Computed values

LuScB2O6 (space group R-3) was studied in PET-OMAD-S (machine-learned potential), where its compression modulus equals 132 GPa.

Within MS-B86bl, Sr2CaCu (space group P4mm) (in the unit cell of Sr2CaAu) (remark: doubtful) is found to have a DOS within ~0.2 eV of EF of 0.987 states/eV per atom and a mean Fermi speed of 3.152 10⁵ m/s.

Ca2GeSiN4 (space group I-4) was studied in HSE06+BSE, where its index of refraction at 589 nm (excitons included) equals 2.340.

Within rVV10, Zr2PtS6 (space group P-3m1) is found to have a direction-averaged hole mass mh (harmonic mean) of 0.838 m0, a Hill shear modulus of 27.73 GPa, an E_VRH of 68.60 GPa, a C11 of 146.9 GPa and a C12 of 34.56 GPa.